As3Se2 [#166] | r2SCAN+rVV10 | bulk modulus 42 GPa